Calculated properties

[HSE06 ΔSCF on r²SCAN geometries] amorphous InGaZnO4, O atom (of a hydroxyl; neighbours Ga at 1.88 Å (which has 4 O), Zn at 2.06 Å (5 O); H at 0.992 Å; 0.99 Å from the defect) at interstitial H (charge +1; as a hydroxyl; nearest metals Zn at 2.3 Å, Ga at 2.4 Å, Zn at 2.8 Å, In at 3.0 Å and Ga at 3.1 Å) (remark: a learned potential made the glass; the structure isn't a minimum in HSE06; includes a lasting rearrangement of the glass; without the cell's charged background, about 0.2 eV higher per unit of positive charge): O 1s binding energy relative to the average for oxygen in the defect-free film = 1.70 eV